Computed values

- amorphous InGaZnO4 of low density (4.75 g/cm³), O atom (bonded to 1 In, 1 Ga and 1 Zn; 3.86 Å from the defect) at an O vacancy holding one H (charge -1; as H on metal; the missing O was bonded to 2 In, 1 Ga and 1 Zn; nearest metals Ga at 1.7 Å, Zn at 2.6 Å, In at 2.6 Å, In at 3.0 Å and Zn at 3.4 Å): LAK on r²SCAN geometries (remark: such values missed their lab check; a learned potential made the glass; it may ionize in a larger cell; metals trap two of the electrons, and in HSE06 such forms are almost never as stable as charge +1; includes a lasting rearrangement of the glass) nuclear quadrupole coupling constant C_Q of ¹⁷O 4.79 MHz